{"compound": "Cu2SnS3", "space_group": "Cc", "method": "DFT (PBEsol)", "computed bandgap energy [eV]": 0.00}
{"compound": "rock-salt HfC", "space_group": "Fm-3m", "system": "(001) surface, 18.4 Å thick", "method": "DFT-LDA", "density of electronic states g(E) within roughly 0.2 eV on either side of the Fermi level [states/eV per atom]": 0.127}
{"compound": "ScInO3", "space_group": "R32", "system": "neutral In vacancy, 40-atom cell", "method": "HSEsol", "computed widest DOS gap near the Fermi level E_F [eV]": 2.447, "computed gap between the highest occupied and lowest unoccupied levels [eV]": 1.259, "total spin magnetic moment of the cell [Bohr magnetons]": 3, "highest spin magnetic moment among all atomic sites [Bohr magnetons]": 0.658}
{"compound": "IrTe2", "space_group": "Pa-3", "method": "optB88-vdW", "density of electronic states g(E) within roughly 0.4 eV on either side of the Fermi level [states/eV per atom]": 0.682}
{"compound": "orthorhombic hafnium platinum silicide HfPtSi2", "space_group": "Pmn21", "method": "DFT (PBE)", "formation energy [eV/atom]": -0.61}
{"compound": "W3S3TeSe2", "space_group": "Cm", "system": "sheet, 1 layer", "method": "PET-OMAD-S+D3(BJ) (machine-learned potential)", "cleaving energy [J m-2]": 0.94}
{"compound": "theta-Al2O3", "system": "(100) surface, 5.7 Å thick", "method": "MACE-MPA-0 (machine-learned potential)", "surface energy [J m-2]": 0.58, "experiment": "Al2O3 (phase not stated): mean surface energy = 0.905 J/m² (face)"}
{"compound": "trigonal B6P5N", "space_group": "P31m", "method": "DFT (PBE)", "mass density [g cm⁻³]": 3.029, "average nearest-neighbor distance ⟨d_NN⟩ [Å]": 1.805, "lattice parameter a [Å]": 5.367, "length of lattice vector c [Å]": 5.136, "average bond length from N to its 4 closest atoms [Å]": 1.634, "average bond length from P to its 4 closest atoms [Å]": 1.971}